DFT results

According to PBEsol on HSE06 geometries, C on O's site in HfO2 in Pca21 (charge +1, spin 1/2, on the O site with 4 Hf at a mean 2.18 Å, about C1 symmetry, nucleus: O with 4 Hf at 2.14 to 2.22 Å, 2.78 Å from the atom with the most spin) (remark: the electron may be partly the host's own) has an isotropic hyperfine interaction with the oxygen-17 nucleus of -6.90 MHz, an electron–nuclear dipolar coupling constant T for ¹⁷O (A∥ = A_iso + 2T) of -2.97 MHz, a nuclear quadrupole coupling constant of ¹⁷O of -1.19 MHz and a ∫(ρ↑ − ρ↓) dV over the atom's Voronoi cell of 0.020 electrons. According to HSE, F_O-Fᵢ in α-quartz O₂Si (charge -1, spin 1/2, about C1 symmetry, nucleus: O with 2 Si at 1.59 to 1.69 Å, 3.95 Å from the atom with the most spin) (remark: this charge is never the stable one) has an isotropic hyperfine interaction with the oxygen-17 nucleus of -5.08 MHz, an electron–nuclear dipolar coupling constant T for ¹⁷O (A∥ = A_iso + 2T) of -1.12 MHz, a nuclear quadrupole coupling constant of ¹⁷O of -5.54 MHz, an EFG asymmetry parameter η of 0.14, a ∫(ρ↑ − ρ↓) dV over the atom's Voronoi cell of 0.008 electrons and a s-orbital spin population in the atom's PAW sphere of 0.001 electrons. According to HSE, Si_Al-Hᵢ in corundum (Al₂O₃) (charge -1, spin 1/2, about C3 symmetry, nucleus: O with 3 Al at 1.78 to 1.88 Å, 2.6 Å from the atom with the most spin, mean of 3 alike) has an isotropic hyperfine interaction with the oxygen-17 nucleus of -50.0 MHz, an electron–nuclear dipolar coupling constant T for ¹⁷O (A∥ = A_iso + 2T) of -7.19 MHz, a nuclear quadrupole coupling constant of ¹⁷O of 2.98 MHz, an EFG asymmetry parameter η of 0.65, a ∫(ρ↑ − ρ↓) dV over the atom's Voronoi cell of 0.060 electrons and a s-orbital spin population in the atom's PAW sphere of 0.006 electrons.